Simulation summary

With r²SCAN, we obtain for substitutional Cu on the In site at the P-core 30° Shockley partial in InP [F-43m] (Burgers vector 1/6⟨112⟩, line along ⟨110⟩, glide plane (111), core structure: glide set, with its core atoms paired along the line, one defect per 16.7 Å of line) a nearest-neighbor distance of Cu at the dislocation core, charge state -1 of 2.32 Å, a Löwdin charge on Cu at the dislocation core in charge state -1 of 0.81 e, a Hirshfeld μ(Cu), core site, charge state -1 of 0.28 μ_B, a separation between the most favourable binding site and the centre of the dislocation core in charge state -1 of 2.0 Å and a Voronoi excess volume, before segregation, of its most favourable core site at charge -1 of 9.8 %.